At the SevenNet-0 (machine-learned potential) level, a tetragonal Ti$_{4}$NbGa$_{3}$(101) slab in I4/mcm (6.7 Å thick layer) shows a surface energy of 1.69 J/m².
According to TM, a neutral vacancy on the Pt sublattice (VPt) (site 2 of 2) in hexagonal Pt$_{2}$Ni$_{12}$Si$_{7}$ in P$\bar{6}$ (42-atom supercell, referenced to the pure elements) (remark: doubtful: it includes the strain energy of another functional's geometry) has a defect formation energy of 1.75 eV.
According to r2SCAN, spinel Mg$_{2}$VO$_{4}$ has a lattice constant a of 8.327 Å. In experiments on it, a = 8.4 Å (spinel).
At the r2SCAN level, a monoclinic Pb$_{3}$Sn$_{2}$S$_{2}$Te$_{3}$(010) slab in Cm (4.4 Å thick layer) shows an electron affinity of 3.34 eV.
According to HSE06, a Pb dopant on a Ti site (PbTi) in gamma-CuTi-type TiAg (substituted fraction x = 1/16) has a substitution energy of 0.94 eV.
At the r2SCAN-L level, As substituting for Si (10-fold site) in Co2AuSi4 in R-3m (1 in 16) shows a density of states within about 0.4 eV of the Fermi level of 0.385 states/eV per atom.
According to LDA, CoGe2 in C2/m (remark: doubtful: it includes the strain energy of another functional's geometry) has an energy of formation of -0.13 eV per atom.
According to LDA, tetragonal Cs$_{2}$MoOBr$_{5}$ in I4mm has a hole mass (harmonic mean over directions) of 2.389 m_e and a largest spin moment on one atom of 0.802 μB.
According to r2SCAN, LaScCuNi3 in P3m1 has a density of states within about 0.4 eV of the Fermi level of 0.768 states/eV per atom.
At the PBEsol level, a Ge dopant on a P site (GeP) (site 2 of 3) in monoclinic Al$_{6}$AsP$_{5}$ in Cm (substituted fraction x = 1/15) shows a substitution energy of 2.37 eV.
According to MS-PBEl, cubic Hf$_{3}$Zn$_{3}$N in Fd$\bar{3}$m has a density of states within about 0.4 eV of the Fermi level of 0.576 states/eV per atom.
According to HSE06, a Ru dopant on a Ta site (RuTa) in trigonal barium metatantalate (BaTa$_{2}$O$_{6}$) in P$\bar{3}$1m (with 25% ruthenium) has a theoretical widest gap near the Fermi level of 2.492 eV, a theoretical gap between filled and empty levels of 2.492 eV, a net spin moment of the cell of 3 μB and a largest spin moment on one atom of 2.187 μB. Experimentally, undoped BaTa2O6 (orthorhombic) has a band gap of 4.1 eV.